Computed values

With r2SCAN, we obtain for M'-yttrium tantalate (space group P2/c) ([010], [100] shear strain component = +1.5%) a lowest zone-center optical phonon frequency (negative if imaginary) of 119.3 1/cm.

Calculations on Ca2FeWO6 (space group Fm-3m) with PET-OMat-S (machine-learned potential) yield an average volume per atom of 12.2 A^3/atom.

Calculations on Li1 Se2 Ta1 (space group P-6m2) with r2SCAN yield an average volume per atom of 18.6 A^3/atom.

With HSE06, we obtain for F6 In2 Mn1 Zn1 (space group Fm-3m) (ε_biax = -2% in the (110) plane) a density of 5.262 g/cm³, a mean nearest-neighbor separation of 2.226 angstrom, a shortest In–neighbor distance in the first coordination shell of 2.900 angstrom, a longest In bond length in the first coordination shell of 3.042 angstrom and an ε⊥ (normal to the (110) plane) of 2.179 %.

Calculations on Cu3 O3 Te1 V1 (space group R3m) with TPSSh yield a calculated band gap of 2.14 eV.

Calculations on Cd1 Mg6 O7 (space group Immm) with TASK yield a calculated Eg^dir of 4.781 eV.

Calculations on Mo1 P2 V1 (space group Pmc21) ((2+2) SL) with r2SCAN yield a formation enthalpy of -0.80 eV atom⁻¹.

Calculations on Ag3 Au5 (space group Amm2) with LDA yield a calculated band gap of 0.00 eV.

With HSE03, we obtain for Ge1 Pb5 Sn2 (space group Pm) (ε_biax = +3% in the (001) plane) an average volume per atom of 39.5 A^3/atom.

With LDA, we obtain for ZrPtSn (space group F-43m) a calculated band gap of 1.04 eV.

Calculations on C3 Ti1 V5 (space group R3) with HSE06 yield a formation enthalpy of -0.65 eV atom⁻¹.

Calculations on Bi1 Li1 Rb2 (space group Cmcm) with HSE06 yield an average volume per atom of 41.6 A^3/atom.